DFT results

Compound & Method & Remark & Thermochemical threshold at 0 K [eV] \\
\hline
the gas-phase dissociative ionization e⁻ + RuCp(allyl)(CO) → Ru(allyl)(CO) + Cp⁺ + 2 e⁻ & B2GP-PLYP-D3(BJ)//ωB97X-D3(BJ) & not checked against measurements & 12.87 \\
gas-phase dissociative ionization e⁻ + IrCp(CO) → Ir(CO)⁺ + Cp + 2 e⁻ & PBE0-D3(BJ)//ωB97X-D3(BJ) & not checked against measurements; a ground state's spin is unsure & 11.77 \\
the gas-phase dissociative ionization e⁻ + GeH3(NiPr2) → GeH2(NiPr2)⁺ + H + 2 e⁻ & B2GP-PLYP-D3(BJ)//ωB97X-D3(BJ) & not checked against measurements & 9.32 \\
dissociative electron ionisation of an isolated ZrCl₃(OSiH₃) molecule into ZrCl₂(OSiH₃)⁺, atomic chlorine and 2 outgoing electrons & CCSD(T)//ωB97X-D3(BJ) & not checked against measurements & 12.30 \\
dissociative electron capture by gaseous Bi(SH)₂ to form the Bi(SH)⁻ anion and neutral SH & B2GP-PLYP-D3(BJ)//ωB97X-D3(BJ) & not checked against measurements & 0.59 \\
the gas-phase ion-pair formation e⁻ + AlMe(NMe2) → Al(NMe2)⁺ + CH3⁻ + e⁻ & r2SCAN-D4//ωB97X-D3(BJ) & not checked against measurements & 9.60 \\
dissociative electron ionisation of an isolated BFBr molecule into BBr⁺, atomic fluorine and 2 outgoing electrons & B2GP-PLYP-D3(BJ)//ωB97X-D3(BJ) & not checked against measurements & 15.05 \\
reaction TeO₂Cl(g) + e⁻ → TeO₂⁺(g) + Cl⁻(g) + e⁻ & ωB97M-V//ωB97X-D3(BJ) & not checked against measurements & 8.39 \\